O at the Σ11 (332)[1-10] symmetric tilt grain boundary in fcc Cu, one solute atom per 1.20 nm² / r2SCAN meta-GGA (remark: not checked against measurements) / free-surface segregation energy from an interstitial site in bulk Cu (negative if bound) (solute left where the cleavage finds it) -1.86 eV
C at the Cu(111)/Ta-terminated rock-salt TaN(111) coincidence interface, 1 solute per 0.72 nm², 13:9 surface unit cell match, twist angle 13.9°, TaN strain -2.3% and -2.3% / r2SCAN meta-GGA (remark: not checked against measurements; an idealized interface, with no sites tried inside the TaN; the partner has distorted; the conductor would break within itself first) / free-surface segregation energy from an interstitial site in bulk Cu (negative if bound) (solute on the Cu fracture surface) -0.33 eV